Simulation summary

r2SCAN meta-GGA predicts that interstitial H in amorphous In-Hf-Zn oxide (In:Hf:Zn = 3:1:2) (145-atom sample no. 1) (remark: a learned potential made the glass; not checked against measurements) has an all-O-site mean energy relative to the global minimum found, q = +1 of 0.76 eV and a root-mean-square deviation of the site energy from its mean over all O sites, q = +1 of 0.33 eV.
r2SCAN meta-GGA gives interstitial H in amorphous In-Ga-Sn oxide (In:Ga:Sn = 4:1:1) (155-atom sample no. 4) (remark: a learned potential made the glass; not checked against measurements) an all-O-site mean energy relative to the global minimum found, q = +1 of 0.98 eV and a root-mean-square deviation of the site energy from its mean over all O sites, q = +1 of 0.40 eV.